Calculated properties

Na3O4Re (#121) by MACE-MPA-0 (machine-learned potential) -> elastic constant C44 11.67 GPa, Poisson's ratio (Hill average) 0.318, longitudinal speed of sound in a polycrystal 3.782 km/s, transverse speed of sound in a polycrystal 1.955 km/s, elastic Debye temperature 266.1 K